First-principles data

At the r2SCAN level, the (100) facet of ordered PbS0.6Se0.2Te0.2 in Imm2, no. 44 (8.5-Å-thick slab) shows an E_vac − E_CBM of 3.47 eV.
At the PBEsol level, the (001) surface of CsVSe2 in C2/c (8.0 Å film) shows an E_vac − E_CBM of 3.76 eV.
According to PBEsol+D3(BJ), the (110) surface of GaAsO4 in C2221 (10.0 Å film) has an E_vac − E_CBM of 4.84 eV.
At the HSE06 level, the (11-20) facet of ordered In0.2Ga0.8P0.8As0.2 in R3m, no. 160 (5.9-Å-thick slab) shows an E_vac − E_CBM of 4.65 eV.
At the r²SCAN+D3(BJ) level, a nanosheet of Sn3S4Se2 in R3, no. 146 (1L) (remark: doubtful) shows an E_vac − E_CBM of 5.05 eV.
According to r2SCAN, the (110) surface of CdZnSSe in Pmn21 (14.0 Å film) has an E_vac − E_CBM of 4.11 eV.
At the rVV10 level, a sheet of As2S2Se in P21/c (1 layer) shows an E_vac − E_CBM of 3.81 eV.
According to rSCAN, the (100) facet of RbClF in I4/mmm, no. 139 (7.9-Å-thick slab) has an E_vac − E_CBM of 2.75 eV.
According to HSE12s, the (101) surface of LaNbO4 in I41/a (4.9 Å film) has an E_vac − E_CBM of 2.01 eV.
At the rev-vdW-DF2 level, a nanosheet of Hf2ZrS4Te2 in C2/m, no. 12 (layer count 2) shows an E_vac − E_CBM of 5.09 eV.
According to SCAN+rVV10, the (11-20) facet of LuTeH in P-6m2, no. 187 (9.6-Å-thick slab) has an E_vac − E_CBM of 3.35 eV.
At the LDA level, a nanosheet of WSSe in Pnnm, no. 58 (1L) shows an E_vac − E_CBM of 3.99 eV.
According to TM, the (100) facet of K2PtH4 in P4_2/mnm, no. 136 (5.6-Å-thick slab) has an E_vac − E_CBM of 1.51 eV.
At the rSCAN level, the (110) facet of SrH4N2 in I4_1/amd, no. 141 (7.7-Å-thick slab) shows an E_vac − E_CBM of 1.67 eV.
According to SG4, the (001) facet of CaMgS2 in Cmcm, no. 63 (16.4-Å-thick slab) has an E_vac − E_CBM of 1.95 eV.
At the BEEF-vdW level, the (001) surface of ScGa2AlO6 in C2/c (10.3 Å film) shows an E_vac − E_CBM of 4.18 eV.
At the HSE06 level, the (101) facet of Tl2PtCl4Br2 in I4/mmm, no. 139 (5.7-Å-thick slab) shows an E_vac − E_CBM of 4.55 eV.
According to SOGGA, the (100) facet of SrAuP in Immm, no. 71 (4.3-Å-thick slab) has an E_vac − E_CBM of 3.09 eV.
At the HSEsol+SOC level, the (11-20) surface of RbMgIrCl6 in P312 (9.4 Å film) shows an E_vac − E_CBM of 4.71 eV.
At the r2SCAN level, the (11-20) facet of GeSi6C in R3m, no. 160 (3.7-Å-thick slab) shows an E_vac − E_CBM of 4.48 eV.
According to PBEsol+U, the (10-10) surface of MnHfF6 in R-3 (6.7 Å film) has an E_vac − E_CBM of 2.97 eV.
At the r2SCAN level, the (11-20) facet of KLuO2 in R-3m, no. 166 (8.4-Å-thick slab) shows an E_vac − E_CBM of 1.14 eV.
At the r2SCAN level, the (001) surface of KLiCu2Br4 in I222 (8.3 Å film) shows an E_vac − E_CBM of 2.78 eV.
According to PBEsol, the (010) facet of gallium monoxide in Immm, no. 71 (4.0-Å-thick slab) has an E_vac − E_CBM of 3.12 eV.